DFT results

When one H2O molecule in amorphous phase of Al₂O₃ is calculated with r2SCAN+rVV10 (remark: not checked against measurements; a learned potential made the glass; for the intact gas, which may also react with the glass; may be too low, as a cell with no path isn't counted; in some cells the gas reacts beyond the saddle, or a lower path may be missing), the barrier to permeation (highest point of the easiest path through the glass, relative to the free gas, median from one cell) is 1.99 eV, the barrier to permeation with zero-point energy (highest point of the easiest path through the glass, relative to the free gas, median from one cell) is 2.15 eV, the barrier to diffusion (highest point of the easiest path through the glass, relative to the lowest site, median from one cell) is 3.22 eV and the barrier to diffusion with zero-point energy (highest point of the easiest path through the glass, relative to the lowest site, median from one cell) is 3.24 eV.